Q: What does MACE-MPA-0 (machine-learned potential) give for In at the Si position (site 2 of 5) in ordered Si₂.₅Ge₁.₅C (Cm, #8) (site fraction 1/15)?
A: The energy of substitution is -0.37 eV.

Task: estimate the SevenNet-l3i5 (machine-learned potential) result for Cd at the Al position in ordered Cr₂Ga₀.₅Al₀.₅C (P6̄m2, #187) (site fraction 1/4).
Answer: energy of substitution 1.06 eV

Task: estimate the rev-vdW-DF2 result for Bi substituting for Si in Ni4GeSi (Pmn21) (1 in 4) (remark: doubtful: it includes the strain energy of another functional's geometry).
Answer: energy of substitution 2.92 eV

Task: estimate the PET-OMat-S (machine-learned potential) result for La at the Sr position in ordered Ba₀.₅Sr₀.₅Ga₁.₅Al₀.₅ (P3m1, #156) (site fraction 1/4).
Answer: energy of substitution -0.42 eV

Q: What does r²SCAN+D4 give for Au at the Zn position in NaZnSb (sodium zinc antimonide) (P4/nmm, #129) (site fraction 1/8) (remark: doubtful: it includes the strain energy of another functional's geometry)?
A: The energy of substitution is 0.16 eV.

Q: What does r²SCAN give for Zn substituting for Ga in CuAu-ordered Ga2SbAs (P-4m2) (1 in 16) (remark: doubtful)?
A: The energy of substitution is 0.40 eV.

Q: What does GGA-PBEsol give for B at the C position in α-ditantalum carbide (site fraction 1/9)?
A: The energy of substitution is 0.71 eV.

Task: estimate the r²SCAN result for Ga at the Si position (site 5 of 9) in ordered Ge₀.₁Si₀.₉ (R3m, #160) (site fraction 1/36).
Answer: energy of substitution 0.68 eV

Q: What does GGA-PBE give for B at the N position (next to 2 Sc and 4 Zr) in zirconium scandium nitride Zr₃ScN₄ (Pm3̄m, #221) (site fraction 1/16)?
A: The energy of substitution is 2.77 eV.

Q: What does PBE+D3(BJ) give for Au substituting for Cd in CdS (R3m) (under -0.75% of biaxial strain in the (111) plane, 1 in 16) (remark: doubtful: it includes the strain energy of another functional's geometry)?
A: The energy of substitution is 2.41 eV.

Task: estimate the GGA-PBEsol result for Ga at the Ge position in ordered Si₀.₅Ge₀.₅O₂ (Cmmm, #65) (site fraction 1/4) (remark: doubtful: it includes the strain energy of another functional's geometry).
Answer: energy of substitution 0.77 eV

Q: What does GGA-PBEsol give for Si at the P position in CuAu-ordered GaP₀.₅As₀.₅ (site fraction 1/8)?
A: The energy of substitution is 1.42 eV.

Task: estimate the PET-OMat-S (machine-learned potential) result for B at the Al position (next to 5 Al and 7 Cu) in intermetallic Cu₃Al₄ (C2/m, #12) (site fraction 1/20).
Answer: energy of substitution 1.78 eV

Task: estimate the PET-MAD-S 1.6 (machine-learned potential) result for Sr at the La position in rock-salt lanthanum monoarsenide (site fraction 1/27).
Answer: energy of substitution 1.03 eV

Q: What does MACE-MPA-0 (machine-learned potential) give for C substituting for P in In6P3SbAs2 (P31m) (1 in 9)?
A: The energy of substitution is 2.82 eV.

Task: estimate the GGA-PBE result for Al at the Ge position (9-fold site) in Pd₆Ge₂Si (P3, #143) (site fraction 1/6) (remark: doubtful: it includes the strain energy of another functional's geometry).
Answer: energy of substitution -0.84 eV